[HSE06+D3] CSe2 (carbon diselenide) (Pbcn) (remark: doubtful): electron effective mass m* = 1.25 m_0
[HSE06+D3] SiH4 (I-43m), at 1 GPa: computed min. direct gap = 7.962 eV, hole effective mass (harmonic mean over directions) = 1.069 m_0
[rSCAN] Ag2ScNaCl6 (R3), at 6 GPa: computed band-gap energy = 3.25 eV
[HSE06] Ag2BeGeTe3S (P1), constrained to the BeAg2SnTe3S lattice: mean NN distance = 2.428 Å, avg. NN distance at the Ge site (4 neighbors) = 2.555 Å
[PBEsol] Pb11Sn2Si (R3m): E_form = 0.31 eV atom⁻¹
[HSE06+BSE] Ruddlesden-Popper ZrBa2O4: n_BSE(589 nm) = 2.167
[HSE06] CrB (Cmcm): computed band-gap energy = 0.00 eV; vs lab value: band gap = 0 eV (orthorhombic, Bf type, metallic, no gap)
[r²SCAN] CaNi4Sb2 (R-3m): computed band-gap energy = 0.00 eV